At the DFT (PBEsol) level, ordered Mg₀.₅Zn₀.₅Se (R3m, no. 160) ((0001) plane strained biaxially by -1.5%) (remark: without LO-TO splitting) shows a highest Γ-point phonon frequency of 302 cm⁻¹.
According to DFT (PBEsol), ordered Sc₀.₂₅In₀.₅Al₀.₂₅N (Amm2, no. 38) (under 12 GPa pressure) (remark: without LO-TO splitting) has a highest Γ-point phonon frequency of 703 cm⁻¹.
According to HSE12, ordered Mg₀.₄Cd₀.₆S (I-4m2, no. 119) has a calculated energy band gap of 3.25 eV.
At the GW (G0W0@PBEsol) level, SrMg₂As₂ (P-3m1, no. 164) shows a calculated energy band gap of 1.90 eV.
At the PET-OMat-S (machine-learned potential) level, ordered Zr₀.₂₅Ti₁.₇₅N (Imm2, no. 44) shows a highest Γ-point phonon frequency of the simulation cell of 614.8 cm⁻¹ and a ΔE_mix vs. P42/mnm Zr₂N and P42/mnm Ti₂N of 29.63 meV per atom.
According to PET-MAD-S 1.6 (machine-learned potential), ordered Ca₂CdSb₀.₅As₀.₅Bi (Cm, no. 8) (at the lattice parameters of Ca₄Zn₂SbAsBi₂) (remark: without LO-TO splitting) has a highest Γ-point phonon frequency of 251 cm⁻¹.
According to HSE06 hybrid DFT, LaAgSi (I4₁md, no. 109) (at the lattice parameters of LaZnSi) has a density of electronic states g(E) within roughly 0.2 eV on either side of the Fermi level of 0.515 states/eV per atom.
At the PET-OMat-S (machine-learned potential) level, ordered TiRh₂Si₀.₅Ge₀.₅ (Cmmm, no. 65) ((001) plane strained biaxially by -0.75%) (remark: without LO-TO splitting) shows a highest Γ-point phonon frequency of 350 cm⁻¹.
At the DFT (PBEsol) level, Ru₂InSn (P4/mmm, no. 123) shows a product of resistivity and electron mean free path in the ab plane of 12.17 10⁻¹⁶ Ω m², a ρλ along the c-axis of 11.81 10⁻¹⁶ Ω m², a Poisson's ratio from the Hill-averaged bulk and shear moduli of 0.295, a polycrystalline longitudinal sound velocity of 5.277 km s⁻¹, a polycrystalline transverse sound velocity of 2.843 km s⁻¹ and a Θ_D (elastic) of 373.9 K.
At the PET-MAD-S 1.6 (machine-learned potential) level, ordered Mo₂BSn₀.₅Ge₀.₅ (P-6m2, no. 187) shows an elastic stiffness coefficient c44 of 131.2 GPa, a Poisson's ratio from the Hill-averaged bulk and shear moduli of 0.251, a polycrystalline longitudinal sound velocity of 6.184 km s⁻¹, a polycrystalline transverse sound velocity of 3.566 km s⁻¹ and a Θ_D (elastic) of 485.9 K.
According to HSE06 hybrid DFT, chalcopyrite CuInS2 (I-42d) (-2% biaxial strain in the (100) plane) has a calculated energy band gap of 1.30 eV. In experiments on unstrained CuInS2 (chalcopyrite, I-42d), the band gap is 1.5 eV (298 K).
At the r2SCAN meta-GGA level, ScTiRe₄ (F-43m, no. 216) (at the lattice parameters of ScTiMn₄) shows a mean nearest-neighbour distance of 2.570 Å and a ⟨d⟩ from the Re site to its 6 NNs of 2.431 Å.
According to HSE06 hybrid DFT, MgRuO₄ (Pnc2, no. 30) (remark: doubtful: it relaxed to a cell whose proportions differ from the given one's by over 8%) has a Θ_D (elastic) of 552.7 K.
According to r2SCAN meta-GGA, ScNiCuZn (F-43m, no. 216) has a density of electronic states g(E) within roughly 0.2 eV on either side of the Fermi level of 0.543 states/eV per atom, a mean Fermi velocity ⟨v_F⟩ of 5.558 10⁵ m/s, an isotropically averaged Drude plasma energy of 5.864 eV and an orientation-averaged ρλ product of 8.567 10⁻¹⁶ Ω m².
At the DFT (PBEsol) level, LuScIn2N4 (P2/m) (remark: without LO-TO splitting) shows a highest Γ-point phonon frequency of 592 cm⁻¹.
According to DFT (PBEsol), ordered BeZn₁.₅Cd₀.₅Se₁.₅S₀.₅Te (P1, no. 1) has an ε(0) of 10.4.
At the DFT (PBEsol) level, HfSnSi2O8 (I-4m2) (remark: without LO-TO splitting) shows a highest Γ-point phonon frequency of 993 cm⁻¹.
At the DFT (PBEsol) level, Nb₃Rh (Pm-3n, no. 223) ((001) plane strained biaxially by -0.75%) (remark: without LO-TO splitting) shows a highest Γ-point phonon frequency of 286 cm⁻¹.
At the DFT (PBEsol) level, NaLaHf₂O₆ (R3, no. 146) shows a highest Γ-point phonon frequency of the simulation cell of 798.8 cm⁻¹.
At the DFT (PBEsol) level, γ-P₃N₅ (under 8 GPa pressure) (remark: without LO-TO splitting) shows a highest Γ-point phonon frequency of 1170 cm⁻¹.
At the r2SCAN meta-GGA level, MgPtCuIn (F-43m, no. 216) (remark: without LO-TO splitting) shows a highest Γ-point phonon frequency of 255 cm⁻¹.
According to HSE06 hybrid DFT, YCrF6 (Fm-3m) (on the lattice of YTiF6) has a magnetic moment of 0.38 μ_B/atom.
According to DFT (PBEsol), Hg₆S₃Se₂Te (R3m, no. 160) has a lowest zone-center optical phonon frequency (negative if imaginary) of 12.92 cm⁻¹.
According to DFT (PBEsol), InCu₃S₂ (C2/m, no. 12) has a bulk modulus B of 54 GPa.